Simulation summary

| Compound | Space group | Case | Method | Remark | Result |
|---|---|---|---|---|---|
| hexagonal Pd₂Si (palladium silicide) | P6̄2m | Cl bound to the Si vacancy, energetically most favorable Si site | DFT (r2SCAN) | not checked against measurements | log10 of the vacancies per host atom needed to trap half of the Cl (100 °C) -32.7; log10 of the vacancies per host atom needed to trap half of the Cl (400 °C) -18.4; log10 of the vacancies per host atom needed to trap half of the Cl (800 °C) -11.7 |
| rutile stannic oxide | - | Nb dopant on a Sn site adjacent to an In dopant on a Sn site (NbSn–InSn), charge +1, spin 1/2, about Cs symmetry, nucleus: Sn with 6 O at 1.99 to 2.16 Å, 2.16 Å from the atom with the most spin | r2SCAN on HSE06 geometries | the isotropic part lacks core polarization | isotropic ¹¹⁹Sn hyperfine coupling a 128 MHz; axial ¹¹⁹Sn hyperfine coupling b (A∥ = a + 2b) 4.07 MHz |
| gas-phase dissociative ionization e⁻ + P(NEtMe)2(OH) → P(NEtMe)2⁺ + OH + 2 e⁻ | - | - | PBE0-D3(BJ)//ωB97X-D3(BJ) | not checked against measurements | thermochemical threshold energy at 0 K 9.39 eV |
| tetragonal Ru₂Al₃ intermetallic | I4/mmm | freestanding 0.44-nm-diameter nanowire oriented along the [110] direction, Al₃Ru₂ per period, 5 atoms in total | RPBE on rescaled r2SCAN geometries | functionals differ widely on its moments; its moments gain little, and may vanish with more k-points | density of states at the Fermi level 0.989 states/(eV atom) |
| m-zirconium oxide | - | Hf dopant on a Zr site adjacent to a C dopant on an O site (HfZr–CO), charge -1, spin 1/2, on the O site with 4 Zr at a mean 2.21 Å, about C1 symmetry, nucleus: O with 2 Zr at 2.05 to 2.06 Å and 1 Hf at 2.16 Å, 2.95 Å from the atom with the most spin | hybrid DFT (HSE06) | this charge is never the stable one | net p spin on the atom (in its PAW sphere) 0.016 electrons |
| zinc-blende GaSb | F-43m | Sb on Ga's site, net spin 1 μB at charge +1 and 0 μB at charge 0 | DFT (r2SCAN) | one charge would lose its carrier to a band; such values missed their lab check | emission width at 0 K (hole capture at charge 0) 0.06 eV |
| gas-phase ligand exchange Ru(CH₂CHCH₂)₂(cod) + Al(CH₃)₃ → Ru(CH₂CHCH₂)(CH₃)(cod) + Al(CH₂CHCH₂)(CH₃)₂ | - | cod: 1,5-cyclooctadiene | PBE0-D3(BJ)//ωB97X-D3(BJ) | not checked against measurements; part of the path wasn't followed, so the barrier may be higher | transition-state enthalpy at 298 K (relative to the separated reactants, singlet path, step 1 of 2) 101.1 kJ/mol |
| beta-Ga2O3 | C2/m | Ag on Ga's site, charge +2, on the Ga site with 6 O at 1.94 to 2.07 Å | DFT (r2SCAN) | such values missed their lab check | initial-state O 1s binding-energy shift from the perfect crystal (one atom 2.0 Å from the defect's centre, the 3rd highest in value of 3 sorts there) 1.66 eV; initial-state O 1s binding-energy shift from the perfect crystal (one atom 2.0 Å from the defect's centre, the 2nd highest in value of 3 sorts there) 1.92 eV; initial-state O 1s binding-energy shift from the perfect crystal (mean over 2 atoms 2.0 Å from the defect's centre, the highest in value of 3 sorts there) 1.99 eV; initial-state O 1s binding-energy shift from the perfect crystal (mean over 2 atoms 2.1 Å from the defect's centre) 1.85 eV; initial-state O 1s binding-energy shift from the perfect crystal (one atom 3.4 Å from the defect's centre) 0.75 eV |